DFT results

Task: estimate the HSE06@PBE result for wurtzite SnC (P63mc).
Answer: theoretical energy band gap 1.73 eV

Task: estimate the WC result for Ca2ZrSnO6 (P4/mmm).
Answer: theoretical energy band gap 2.48 eV